At the r2SCAN level, CoIn2AlO6 (Amm2) shows a modulus of rigidity of 83 GPa and a Young's modulus of elasticity of 218 GPa.
According to r2SCAN, ordered CoGa0.5Al0.5 (P4/mmm) has a modulus of rigidity of 108 GPa and a Young's modulus of elasticity of 271 GPa.
At the r2SCAN+rVV10 level, MoGe3P5 (P21/m) (spin-restricted) shows an atomic volume of 19.9 A^3/atom.
At the r2SCAN level, Sr5O4 (I4/m) shows an E_f of -2.55 eV atom⁻¹.
According to r2SCAN, BaFe2S4 (Cccm) has a net magnetization of 0.00 μB/atom.
According to PET-OMat, harmonic, on a structure that the potential relaxed and DFT didn't, Sr4CaSi2 (Pmc21) has a lowest Γ-point optical phonon frequency from a machine-learned potential (negative if imaginary) of 13 1/cm, a highest zone-centre mode wavenumber from an ML force field neglecting LO/TO splitting of 250 1/cm, a lowest cell-doubling zone-boundary phonon frequency (MLIP, imaginary modes shown as negative) of -31 1/cm, an imaginary soft-mode frequency from an ML potential (most negative value, 0 if none) of -31 1/cm and a highest phonon wavenumber calculated with a machine-learning force field of 250 1/cm.
At the r2SCAN level, Ti2RuOs (Fm-3m) shows a calculated density of 11.06 g/cm3, a formation energy ΔEcp relative to the most competing phases of -3 meV atom⁻¹, a cohesive energy Ec of 6.77 eV atom⁻¹ and a total DOS at the Fermi energy of 0.19 per eV per atom.
According to r2SCAN, the (112) surface of TaTcO4 (I41md) has a γ_surf of 1.60 J/m^2.